First-principles data

TaAs2 in #12 was studied in r2SCAN+rVV10 (remark: only rough, in a semimetal), where its ratio of the second-greatest to the greatest of the three principal plasma energies equals 0.95.